According to DFT (PBEsol), ZrGe<sub>2</sub> [Cmcm, orthorhombic] (r2SCAN cell and atomic positions, with b > a > c) has a ballistic-limit conductance per cross-sectional area, current crossing the (001) plane of 0.364 ×10¹⁵ S/m², a ballistic-limit conductance per cross-sectional area, current crossing the (100) plane of 0.356 ×10¹⁵ S/m², a ballistic-limit conductance per cross-sectional area, current crossing the (010) plane of 0.177 ×10¹⁵ S/m², a ballistic-limit conductance per cross-sectional area, current crossing the (110) plane of 0.349 ×10¹⁵ S/m², a ballistic-limit conductance per cross-sectional area, current crossing the (101) plane of 0.340 ×10¹⁵ S/m² and a ballistic-limit conductance per cross-sectional area, current crossing the (011) plane of 0.357 ×10¹⁵ S/m².